Simulation summary

When a Sn atom (in C6H20HfN3O3Sn; bonded to 3 O and N, and to 2 O of the surface) of the adsorbed product of the step Sn-O-H* + Hf(NMe2)4 → Sn-O-Hf(NMe2)3* + HNMe2 (earlier: SnCl4 binds at O-H and loses Cl as HCl, then H2O replaces the grafted group's Cl with OH, releasing HCl (three times)) on OH-terminated α-cristobalite SiO2(101) bearing 4.9 single Si–OH groups per square nanometer (surface concentration Γ = 0.61 nm⁻²) is calculated with PBEsol ΔSCF on r²SCAN+rVV10 geometries (remark: its lab check passed, but had no case like this; its calibration, in a metal, may not carry over; the product may have lower forms; less sure, as electrons probably drifted into a level that the hole pulls down), the Sn 3d5/2 XPS peak position on a binding-energy scale zeroed at the adsorbate-free surface's vacuum level and calibrated with one measured line is 492.57 eV.
We ran HSE06 ΔSCF on r²SCAN+rVV10 geometries on a surface Hf atom (bonded to 6 O; 0.9 Å below the adsorbate-free surface's top heavy atom) beside reacted SiH4 (split into SiH3 (on Hf and O) and H (on Hf)) on bare monoclinic HfO2(001) (coverage 0.95 per nm²) (remark: its lab check passed, but had no case like this; the surface is metastable, as it has a lower form; its calibration, in a metal, may not carry over; other products may be lower; less sure for a transition metal in a compound) and found that its Hf 4f7/2 XPS peak position on a binding-energy scale zeroed at the adsorbate-free surface's vacuum level and calibrated with one measured line is 22.11 eV.